DFT results

r²SCAN+rVV10 gives an interstitial H defect in the near-interface region of an amorphous HfO2/monolayer WSe2 stack (0.3 Å into the monolayer WSe2 from interface 1, bonded to 1 O at charge +1, bonded to 1 Hf at charge -1) (remark: one site in one model; one charge is only metastable; its depth differs with its charge; the same calculation in HSE06 missed its lab check) a (+1/0) charge transition level above the VBM of monolayer WSe2 of 2.22 eV and a (0/-1) charge transition level above the VBM of monolayer WSe2 of -0.17 eV.